1. Ba₃SrFe₂Se₉ in P3m1, #156, at 1.5 GPa: r2SCAN (remark: not the ground state) volume 28.5 Å³/atom